Relaxed structures from a DFT study of TiCpCl2 adsorbed on Si/Ti-terminated Ti5Si3(0001)

They can include metastable forms and reference structures, such as a clean host or a free molecule. Learned potentials proposed many of the starting structures, and made any amorphous part.

A slab (C5Cl2H5Si36Ti55, net moment 3 μB), relaxed in rev-vdW-DF2 with the first 48 atoms held:
103
Lattice="12.894 0 0 -6.447 11.1665 0 0 0 25" pbc="T T F"
Si 6.447 0.807 6
Si 2.525 1.458 6
Si 10.369 1.458 6
Ti 0 1.858 6
Ti 4.838 2.793 6
Ti 8.056 2.793 6
Si 0 4.529 6
Si 3.922 5.18 6
Si 8.972 5.18 6
Ti 6.447 5.58 6
Ti -1.609 6.515 6
Ti 1.609 6.515 6
Si 6.447 8.251 6
Si -2.525 8.902 6
Si 2.525 8.902 6
Ti 0 9.303 6
Ti -4.838 10.237 6
Ti 4.838 10.237 6
Ti 4.298 0 7.276
Ti 8.596 0 7.276
Ti -2.149 3.722 7.276
Ti 2.149 3.722 7.276
Ti -4.298 7.444 7.276
Ti 4.298 7.444 7.276
Ti 1.609 0.929 8.552
Ti 11.285 0.929 8.552
Ti 6.447 1.864 8.552
Si 3.922 2.264 8.552
Si 8.972 2.264 8.552
Si 0 2.915 8.552
Ti 4.838 4.651 8.552
Ti 8.056 4.651 8.552
Ti 0 5.586 8.552
Si -2.525 5.987 8.552
Si 2.525 5.987 8.552
Si 6.447 6.637 8.552
Ti -1.609 8.373 8.552
Ti 1.609 8.373 8.552
Ti 6.447 9.308 8.552
Si -3.922 9.709 8.552
Si 3.922 9.709 8.552
Si 0 10.36 8.552
Ti 4.298 0 9.829
Ti 8.596 0 9.829
Ti -2.149 3.722 9.829
Ti 2.149 3.722 9.829
Ti -4.298 7.444 9.829
Ti 4.298 7.444 9.829
Ti 6.448 5.516 11.038
Ti 1.562 6.546 11.006
Ti -0.012 9.27 11.023
Si 6.435 0.752 11.12
Si 2.542 1.458 11.08
Si 10.351 1.466 11.072
Ti -0.002 1.834 11.069
Ti 4.861 2.792 11.078
Ti 8.035 2.793 11.075
Si -0.005 4.498 11.146
Si 9.014 5.195 11.107
Ti -1.575 6.536 11.061
Si -2.556 8.913 11.124
Si 2.549 8.934 11.101
Ti -4.875 10.246 11.097
Ti 4.876 10.242 11.087
Si 3.872 5.186 11.182
Si 6.457 8.195 11.184
Ti 4.286 7.47 12.425
Ti 8.619 0.036 12.51
Ti 2.121 3.639 12.515
Ti 10.742 3.674 12.539
Ti -4.272 7.452 12.54
Ti -2.225 11.153 12.547
Ti 11.31 0.899 13.445
Si 2.516 5.959 13.398
Ti 1.569 0.896 13.462
Ti 6.437 1.912 13.461
Ti 8.024 4.618 13.453
Si 6.436 6.582 13.484
Ti -1.486 8.309 13.537
Ti 1.537 8.329 13.496
Si -0.015 10.418 13.512
Ti 0.01 5.651 13.638
Si -2.532 5.956 13.592
Si 3.867 9.699 13.601
Si 3.933 2.262 13.68
Si 8.942 2.273 13.704
Si -0.013 2.881 13.679
Ti 4.77 4.671 13.735
Si -3.98 9.692 13.721
Ti 6.366 9.167 13.801
Ti 3.77 7.375 15.135
C 0.184 7.506 15.218
H -0.716 8.112 15.543
C 1.507 8.133 15.721
C 0.215 6.144 15.831
H -0.674 5.501 15.916
H 1.476 9.195 15.997
Cl 4.659 5.215 16.051
Cl 5.715 8.62 16.119
C 1.35 5.985 16.625
C 2.131 7.17 16.634
H 1.596 5.077 17.177
H 2.768 7.444 17.484

A slab (C5Cl2H5Si36Ti55, net moment 3.3 μB), relaxed in rev-vdW-DF2 with the first 48 atoms held:
103
Lattice="12.894 0 0 -6.447 11.1665 0 0 0 25" pbc="T T F"
Si 6.447 0.807 6
Si 2.525 1.458 6
Si 10.369 1.458 6
Ti 0 1.858 6
Ti 4.838 2.793 6
Ti 8.056 2.793 6
Si 0 4.529 6
Si 3.922 5.18 6
Si 8.972 5.18 6
Ti 6.447 5.58 6
Ti -1.609 6.515 6
Ti 1.609 6.515 6
Si 6.447 8.251 6
Si -2.525 8.902 6
Si 2.525 8.902 6
Ti 0 9.303 6
Ti -4.838 10.237 6
Ti 4.838 10.237 6
Ti 4.298 0 7.276
Ti 8.596 0 7.276
Ti -2.149 3.722 7.276
Ti 2.149 3.722 7.276
Ti -4.298 7.444 7.276
Ti 4.298 7.444 7.276
Ti 1.609 0.929 8.552
Ti 11.285 0.929 8.552
Ti 6.447 1.864 8.552
Si 3.922 2.264 8.552
Si 8.972 2.264 8.552
Si 0 2.915 8.552
Ti 4.838 4.651 8.552
Ti 8.056 4.651 8.552
Ti 0 5.586 8.552
Si -2.525 5.987 8.552
Si 2.525 5.987 8.552
Si 6.447 6.637 8.552
Ti -1.609 8.373 8.552
Ti 1.609 8.373 8.552
Ti 6.447 9.308 8.552
Si -3.922 9.709 8.552
Si 3.922 9.709 8.552
Si 0 10.36 8.552
Ti 4.298 0 9.829
Ti 8.596 0 9.829
Ti -2.149 3.722 9.829
Ti 2.149 3.722 9.829
Ti -4.298 7.444 9.829
Ti 4.298 7.444 9.829
Ti -1.561 6.542 11.026
Ti 0.017 9.249 11.026
Si 6.445 0.74 11.141
Si 2.529 1.475 11.068
Si 10.339 1.473 11.086
Ti -0.01 1.844 11.069
Ti 4.852 2.791 11.079
Ti 8.02 2.795 11.065
Si 0.009 4.505 11.088
Si 3.894 5.191 11.089
Ti 6.455 5.526 11.051
Ti 1.594 6.53 11.061
Si 2.562 8.918 11.082
Ti -4.874 10.25 11.078
Ti 4.87 10.265 11.085
Si 9.024 5.185 11.19
Si 6.422 8.213 11.163
Si -2.542 8.935 11.196
Ti 8.574 7.472 12.399
Ti 4.226 0.077 12.521
Ti -2.097 3.675 12.522
Ti 2.15 3.714 12.544
Ti 4.256 7.445 12.535
Ti 2.194 11.151 12.534
Ti 1.56 0.893 13.431
Ti 6.455 1.966 13.447
Si -2.574 5.97 13.395
Si -0.043 10.46 13.419
Ti 11.306 0.92 13.465
Ti 4.845 4.635 13.452
Ti -0.021 5.642 13.471
Si 6.442 6.602 13.504
Ti 1.55 8.383 13.45
Si -3.901 9.706 13.617
Si 3.941 2.298 13.725
Si 8.97 2.27 13.652
Si 0.02 2.897 13.7
Ti 8.079 4.659 13.726
Si 2.483 6.003 13.654
Ti 6.472 9.235 13.74
Si 3.95 9.709 13.698
Ti -1.577 8.316 13.942
Ti -4.254 7.396 14.969
C -0.58 7.029 15.503
C 0.098 8.304 15.529
H -0.033 6.067 15.622
H 1.2 8.41 15.617
C -1.934 7.255 15.997
C -0.843 9.29 15.999
Cl 8.176 5.201 16.085
Cl 6.901 8.706 16.108
H -0.634 10.345 16.149
C -2.06 8.647 16.309
H -2.563 6.445 16.379
H -2.922 9.132 16.768

A slab (C5Cl2H5Si36Ti55, net moment 3.4 μB), relaxed in rev-vdW-DF2 with the first 48 atoms held:
103
Lattice="12.894 0 0 -6.447 11.1665 0 0 0 25" pbc="T T F"
Si 6.447 0.807 6
Si 2.525 1.458 6
Si 10.369 1.458 6
Ti 0 1.858 6
Ti 4.838 2.793 6
Ti 8.056 2.793 6
Si 0 4.529 6
Si 3.922 5.18 6
Si 8.972 5.18 6
Ti 6.447 5.58 6
Ti -1.609 6.515 6
Ti 1.609 6.515 6
Si 6.447 8.251 6
Si -2.525 8.902 6
Si 2.525 8.902 6
Ti 0 9.303 6
Ti -4.838 10.237 6
Ti 4.838 10.237 6
Ti 4.298 0 7.276
Ti 8.596 0 7.276
Ti -2.149 3.722 7.276
Ti 2.149 3.722 7.276
Ti -4.298 7.444 7.276
Ti 4.298 7.444 7.276
Ti 1.609 0.929 8.552
Ti 11.285 0.929 8.552
Ti 6.447 1.864 8.552
Si 3.922 2.264 8.552
Si 8.972 2.264 8.552
Si 0 2.915 8.552
Ti 4.838 4.651 8.552
Ti 8.056 4.651 8.552
Ti 0 5.586 8.552
Si -2.525 5.987 8.552
Si 2.525 5.987 8.552
Si 6.447 6.637 8.552
Ti -1.609 8.373 8.552
Ti 1.609 8.373 8.552
Ti 6.447 9.308 8.552
Si -3.922 9.709 8.552
Si 3.922 9.709 8.552
Si 0 10.36 8.552
Ti 4.298 0 9.829
Ti 8.596 0 9.829
Ti -2.149 3.722 9.829
Ti 2.149 3.722 9.829
Ti -4.298 7.444 9.829
Ti 4.298 7.444 9.829
Ti 6.444 5.525 11.043
Ti -1.574 6.54 11.026
Ti 1.585 6.537 11.036
Ti 0.012 9.258 11.043
Si 6.447 0.744 11.126
Si 2.538 1.467 11.073
Si 10.341 1.466 11.081
Ti -0.006 1.836 11.073
Ti 4.854 2.795 11.078
Ti 8.022 2.79 11.077
Si 0.006 4.502 11.142
Si 3.877 5.198 11.114
Si 6.43 8.215 11.143
Si -2.543 8.937 11.149
Si 2.556 8.921 11.092
Ti -4.874 10.247 11.082
Ti 4.867 10.257 11.088
Si 9.017 5.181 11.19
Ti 8.574 7.468 12.404
Ti 4.26 0.038 12.526
Ti 10.771 3.65 12.52
Ti 2.143 3.672 12.538
Ti 4.284 7.477 12.52
Ti 2.19 11.157 12.537
Ti 1.575 0.917 13.449
Ti 4.875 4.608 13.45
Si -2.566 5.954 13.387
Ti 11.302 0.919 13.465
Ti 6.448 1.9 13.469
Si 2.563 5.953 13.536
Si 6.443 6.591 13.504
Ti 1.545 8.318 13.466
Si -0.013 10.412 13.523
Ti 0.004 5.722 13.585
Si -3.909 9.704 13.619
Si 3.943 2.274 13.711
Si 8.951 2.264 13.677
Si 0.004 2.903 13.689
Ti 8.081 4.66 13.73
Ti -1.595 8.337 13.71
Ti 6.461 9.232 13.717
Si 3.946 9.714 13.705
Ti -4.249 7.392 14.992
C 0.231 7.575 15.316
H 1.243 7.993 15.557
C -0.926 8.41 15.738
C -0.065 6.209 15.823
H 0.665 5.417 16.013
C -2.018 7.489 15.999
Cl 8.244 5.214 16.093
C -1.414 6.153 16.121
Cl 6.881 8.687 16.082
H -0.826 9.39 16.2
H -1.954 5.266 16.45
H -2.824 7.782 16.705

A slab (C5Cl2H5Si36Ti55, net moment 3.1 μB), relaxed in rev-vdW-DF2 with the first 48 atoms held:
103
Lattice="12.894 0 0 -6.447 11.1665 0 0 0 25" pbc="T T F"
Si 6.447 0.807 6
Si 2.525 1.458 6
Si 10.369 1.458 6
Ti 0 1.858 6
Ti 4.838 2.793 6
Ti 8.056 2.793 6
Si 0 4.529 6
Si 3.922 5.18 6
Si 8.972 5.18 6
Ti 6.447 5.58 6
Ti -1.609 6.515 6
Ti 1.609 6.515 6
Si 6.447 8.251 6
Si -2.525 8.902 6
Si 2.525 8.902 6
Ti 0 9.303 6
Ti -4.838 10.237 6
Ti 4.838 10.237 6
Ti 4.298 0 7.276
Ti 8.596 0 7.276
Ti -2.149 3.722 7.276
Ti 2.149 3.722 7.276
Ti -4.298 7.444 7.276
Ti 4.298 7.444 7.276
Ti 1.609 0.929 8.552
Ti 11.285 0.929 8.552
Ti 6.447 1.864 8.552
Si 3.922 2.264 8.552
Si 8.972 2.264 8.552
Si 0 2.915 8.552
Ti 4.838 4.651 8.552
Ti 8.056 4.651 8.552
Ti 0 5.586 8.552
Si -2.525 5.987 8.552
Si 2.525 5.987 8.552
Si 6.447 6.637 8.552
Ti -1.609 8.373 8.552
Ti 1.609 8.373 8.552
Ti 6.447 9.308 8.552
Si -3.922 9.709 8.552
Si 3.922 9.709 8.552
Si 0 10.36 8.552
Ti 4.298 0 9.829
Ti 8.596 0 9.829
Ti -2.149 3.722 9.829
Ti 2.149 3.722 9.829
Ti -4.298 7.444 9.829
Ti 4.298 7.444 9.829
Ti -1.561 6.542 10.989
Ti 1.575 6.537 11.045
Si 6.458 0.788 11.08
Si 2.534 1.473 11.054
Si 10.335 1.466 11.095
Ti -0.008 1.838 11.078
Ti 4.844 2.811 11.074
Ti 8.039 2.816 11.078
Si 0.009 4.5 11.097
Si 3.879 5.206 11.118
Ti 6.453 5.523 11.067
Si -2.555 8.941 11.107
Ti 0.009 9.292 11.099
Ti -4.875 10.258 11.064
Ti 4.866 10.259 11.087
Si 9.029 5.193 11.194
Si 6.439 8.219 11.152
Si 2.56 8.921 11.159
Ti -4.296 7.473 12.418
Ti 4.294 0.091 12.472
Ti -2.1 3.665 12.52
Ti 2.148 3.668 12.531
Ti 4.317 7.454 12.545
Ti 8.599 -0.001 12.572
Ti 1.584 0.923 13.43
Ti 6.457 1.964 13.404
Si -2.5 5.981 13.391
Ti 11.306 0.927 13.468
Ti 4.894 4.629 13.456
Ti 0.028 5.685 13.466
Ti -1.546 8.333 13.515
Si -3.861 9.733 13.536
Si 2.561 5.95 13.557
Si 6.482 6.589 13.562
Ti 1.551 8.313 13.612
Si 3.962 2.295 13.727
Si 8.966 2.284 13.684
Si 0.017 2.903 13.701
Ti 6.519 9.239 13.74
Si 3.974 9.715 13.677
Si -0.064 10.413 13.655
Ti 8.164 4.704 13.779
Ti -3.971 7.521 14.985
C -0.161 7.309 15.227
C -0.77 9.549 15.546
H -0.245 6.246 15.565
C -1.398 8.177 15.579
C 1.005 8.041 15.806
C 0.665 9.377 15.906
H -1.331 10.393 15.957
Cl 8.538 5.361 16.108
Cl 7.072 8.736 16.089
H 1.925 7.582 16.17
H 1.299 10.179 16.282
H -1.922 7.911 16.519

A slab (C5Cl2H5Si36Ti55, net moment 1.4 μB), relaxed in rev-vdW-DF2 with the first 48 atoms held:
103
Lattice="12.894 0 0 -6.447 11.1665 0 0 0 25" pbc="T T F"
Si 6.447 0.807 6
Si 2.525 1.458 6
Si 10.369 1.458 6
Ti 0 1.858 6
Ti 4.838 2.793 6
Ti 8.056 2.793 6
Si 0 4.529 6
Si 3.922 5.18 6
Si 8.972 5.18 6
Ti 6.447 5.58 6
Ti -1.609 6.515 6
Ti 1.609 6.515 6
Si 6.447 8.251 6
Si -2.525 8.902 6
Si 2.525 8.902 6
Ti 0 9.303 6
Ti -4.838 10.237 6
Ti 4.838 10.237 6
Ti 4.298 0 7.276
Ti 8.596 0 7.276
Ti -2.149 3.722 7.276
Ti 2.149 3.722 7.276
Ti -4.298 7.444 7.276
Ti 4.298 7.444 7.276
Ti 1.609 0.929 8.552
Ti 11.285 0.929 8.552
Ti 6.447 1.864 8.552
Si 3.922 2.264 8.552
Si 8.972 2.264 8.552
Si 0 2.915 8.552
Ti 4.838 4.651 8.552
Ti 8.056 4.651 8.552
Ti 0 5.586 8.552
Si -2.525 5.987 8.552
Si 2.525 5.987 8.552
Si 6.447 6.637 8.552
Ti -1.609 8.373 8.552
Ti 1.609 8.373 8.552
Ti 6.447 9.308 8.552
Si -3.922 9.709 8.552
Si 3.922 9.709 8.552
Si 0 10.36 8.552
Ti 4.298 0 9.829
Ti 8.596 0 9.829
Ti -2.149 3.722 9.829
Ti 2.149 3.722 9.829
Ti -4.298 7.444 9.829
Ti 4.298 7.444 9.829
Ti -1.553 6.543 11.02
Si 6.45 0.783 11.082
Si 2.555 1.471 11.084
Si 10.343 1.461 11.097
Ti 0.003 1.82 11.069
Ti 4.854 2.804 11.071
Ti 8.035 2.825 11.104
Si 3.892 5.196 11.088
Ti 6.45 5.539 11.075
Ti 1.586 6.542 11.085
Si 6.446 8.206 11.091
Si -2.544 8.923 11.077
Si 2.567 8.925 11.104
Ti 0.011 9.287 11.072
Ti -4.865 10.248 11.087
Ti 4.875 10.245 11.069
Si 0.01 4.492 11.162
Si 9.024 5.217 11.195
Ti 8.59 0.017 12.531
Ti 2.179 3.714 12.536
Ti 10.751 3.668 12.464
Ti 4.299 7.423 12.541
Ti -4.302 7.502 12.522
Ti -2.148 11.155 12.537
Ti 1.628 0.921 13.449
Ti 6.434 1.884 13.437
Si -2.496 6 13.43
Ti -1.582 8.367 13.436
Ti 11.272 0.928 13.543
Ti 4.864 4.636 13.453
Ti 1.615 8.368 13.466
Ti 6.455 9.299 13.465
Si 0.019 2.869 13.603
Si 6.46 6.605 13.649
Si 3.936 9.706 13.622
Si 3.954 2.269 13.674
Si 8.94 2.283 13.662
Ti -0.018 5.505 13.722
Si 2.494 5.989 13.666
Si -3.941 9.735 13.706
Si 0.008 10.331 13.67
Ti 8.162 4.693 13.76
Ti 10.726 3.435 15.352
H 11.486 0.307 15.49
C 11.175 1.279 15.972
Cl 8.799 4.938 16.033
Cl -0.571 5.351 16.021
H 8.957 1.001 16.215
C 9.863 1.522 16.511
H 0.271 2.152 16.56
C -0.806 2.114 16.702
C 9.975 2.523 17.497
C -1.555 2.889 17.616
H 9.15 2.965 18.049
H -1.159 3.653 18.28
